Calculated properties

When Rh2Si (Pnma) (temperature: 1600) is calculated with PET-MAD, the thermal expansion anisotropy (α_max − α_min along the cell axes) from 300 K to 1600 K in MD with a universal potential is 8.1 10⁻⁶/K.
When ScTi4N5 (Immm) (temperature: 1600) is calculated with PET-MAD, the thermal expansion anisotropy (α_max − α_min along the cell axes) from 300 K to 1600 K in MD with a universal potential is 0.6 10⁻⁶/K.
When Ta3Ga2N (P4132) (temperature: 1600) is calculated with PET-MAD, the thermal expansion anisotropy (α_max − α_min along the cell axes) from 300 K to 1600 K in MD with a universal potential is 0.0 10⁻⁶/K.
We ran PET-OMat on CeScSi (I4/mmm) (temperature: 1600) and found that its thermal expansion anisotropy (α_max − α_min along the cell axes) from 300 K to 1600 K in MD with a universal potential is 11.0 10⁻⁶/K.
We ran PET-OMat on Ni2GaO4 (Fd-3m) (temperature: 1600) and found that its thermal expansion anisotropy (α_max − α_min along the cell axes) from 300 K to 1600 K in MD with a universal potential is 0.0 10⁻⁶/K.